Calculated properties

According to r2SCAN+rVV10 with HSE06 band edges, a Te vacancy defect (Vac_Te) in LaKTe2 (R-3m) (remark: further charges may be stable) has a ZPL (h⁺ capture at q = +1) of 1.32 eV, a lattice reorganization energy λ (h⁺ capture, initial q = +1) of 0.56 eV, an average phonon energy ⟨ħω⟩ for hole trapping at a defect of charge +1 of 14 meV, a HR factor S, lower limit (h⁺ capture, charge state +1) of 41.5, a classical hole capture barrier from the configuration coordinate diagram (initial charge +1) of 0.25 eV and a free-to-bound emission peak (radiative hole capture, initial q = +1) of 0.75 eV.